DFT results

HfO2 (Pca21), Mg on Hf's site next to Sc on Hf's site, charge 0, spin 1/2, about C1 symmetry, nucleus: O with 3 Hf at 2.05 to 2.26 Å, 2.48 Å from the atom with the most spin; PBEsol on HSE06 geometries (remark: a lower, rearranged state exists; the electron may be partly the host's own; the sign means little, as η is near 1); ¹⁷O quadrupole coupling constant 2.12 MHz
monoclinic ZrO2, Mn atom occupying a Zr lattice site, charge 0, spin 3/2, about C1 symmetry, nucleus: O with 1 Mn at 1.93 Å and 2 Zr at 2.18 to 2.21 Å, 1.93 Å from the atom with the most spin; r²SCAN on HSE06 geometries; ¹⁷O quadrupole coupling constant -5.38 MHz; Voronoi spin population of the atom 0.015 electrons